Within DFT-PBEsol, the band of the Al-O stretch of OH bonded to two Al (mixed with the bend of OH bonded to two Al; 3 modes per cell) at the reacting site after the step O-H* + MoCl5 → O-MoCl4* + HCl on hydroxylated α-Al$_2$O$_3$(0001) surface with 15.3 bridging OH groups per nm² (1.4 nm² supercell) (remark: such values missed their lab check in r2SCAN+rVV10; the product may have lower forms; less sure, as it couples to atoms that were held) is found to have a harmonic freq. (intensity-weighted avg.) of 703 1/cm.

Within rev-vdW-DF2, atomic F adsorbed on Ru/Si-terminated CsCl-type RuSi(110) precovered with 4.1 F per nm² (0.97 nm² surface supercell) (remark: this method missed its lab check on clean surfaces) is found to have an energy of adsorption (negative = exothermic) of -4.53 eV and a ΔE$_{ads}$ relative to the clean surface (positive = weaker adsorption) of 0.18 eV.

the fifth transition state in the aqueous cleavage of the Si-O bond of SiF3-OSn(OH)3 (a cluster model of a silicate of Sn) by HF2⁻ (3 further explicit waters, etchant at 1 mol/L, associative path; at this point: Si-O breaks) was studied in B3LYP-D4/C-PCM, where its Si–O(leaving group) distance equals 2.896 Å and its magnitude of the unstable-mode frequency equals 82 1/cm.

$\mathrm{W_{i}}$ in monoclinic HfO$_2$ (total magnetization (μB): 1 for q = +3, 0 for q = +2) was studied in DFT-r2SCAN (remark: such energies were too low in their lab check), where its vertical emission energy for radiative capture of an electron by the defect in charge state +3 equals 1.38 eV and its vertical electron photoionization energy of the defect in charge state +2 equals 3.00 eV.

Within RPBE ΔSCF on r2SCAN+rVV10 geometries, an N atom (in C6H18N3Sn; bonded to 2 C and Sn, and to Cu of the surface) of reacted Sn(NMe2)4 (split into C6H18N3Sn (on Cu) and C2H6N (on Cu)) on clean (100) surface of copper (surface coverage 0.99 nm⁻²) (remark: not checked against measurements; other products may be lower) is found to have a Fermi-referenced nitrogen 1s binding energy plus the adsorbate-free surface's work function, minus the 1s binding energy of nitrogen bonded to 2 C and Sn in gaseous Sn(NMe2)4 of -0.88 eV.

As on Ga's site near the interface of Al2O3 on cation-terminated In0.5Ga0.5As(001) (6.5 Å into the In0.5Ga0.5As from interface 1, the upper cation-terminated (001) face of In0.5Ga0.5As against Al2O3, at a site bonded to 4 As, Fermi level at the VBM of In0.5Ga0.5As, against grey As and α-Ga) was studied in DFT-r2SCAN (remark: one site in one model; not checked against measurements), where its formation energy, charge state +1 equals 1.90 eV and its formation energy, charge state 0 equals 2.07 eV.

Within DFT-HSE06, $\mathrm{Au_{Pb}}$ in rock-salt PbSe (chemical potentials referenced to the elemental phases) (remark: not checked against measurements) is found to have a defect formation enthalpy with the Fermi energy at midgap of 1.49 eV, a most stable charge state with the Fermi level at midgap of -1 e and a defect formation energy at the valence band maximum (q = -1) of 1.85 eV.

Within HSE06 on r2SCAN geometries, an O atom (bonded to 2 In and 1 Ga; 3.32 Å from the defect) at interstitial H (charge -1; as H on metal; nearest metals In at 1.8 Å, In at 2.3 Å, Ga at 2.5 Å, In at 3.2 Å and Ga at 3.5 Å) in amorphous oxide of In and Ga in the atomic ratio 2:1 (remark: such values missed their lab check; a learned potential made the glass; usually not the lowest form at this charge) is found to have a nuclear quadrupole coupling constant C_Q of ¹⁷O of 5.82 MHz.